Simulation summary

At the AM05 level, Rb2Hg3Ti2S8 (rubidium mercury titanium sulfide) (P-1) shows a CBM effective mass of 1.97 m_0.